DFT results

r2SCAN+rVV10 shifted to the HSE06 gap run on C10H16Br6In2P2 (Pm) finished: refractive index in the long-wavelength limit = 1.78, electronic dielectric constant = 3.18, refractive index at a wavelength of 589 nm = 1.83, static electronic birefringence = 0.072, birefringence Δn at 589 nm = 0.082, Abbe number = 24
r2SCAN+U shifted to the HSE06 gap run on AgMnF4 (P21/c) finished: refractive index in the long-wavelength limit = 1.75, electronic dielectric constant = 3.07, refractive index at a wavelength of 589 nm = 1.83, static electronic birefringence = 0.121, birefringence Δn at 589 nm = 0.173, Abbe number = 9.1
r2SCAN shifted to the HSE06 gap run on Li3FeH7 (Cm) finished: refractive index in the long-wavelength limit = 1.96, electronic dielectric constant = 3.83, refractive index at a wavelength of 589 nm = 2.00, static electronic birefringence = 0.088, birefringence Δn at 589 nm = 0.092, Abbe number = 31
r2SCAN+rVV10 shifted to the HSE06 gap run on Cs3MnZr7Cl20 (R-3c) finished: refractive index in the long-wavelength limit = 2.12, electronic dielectric constant = 4.51, refractive index at a wavelength of 589 nm = 2.27, static electronic birefringence = 0.015, birefringence Δn at 589 nm = 0.016, E_onset (direct absorption, α = 1/μm) = 2.63 eV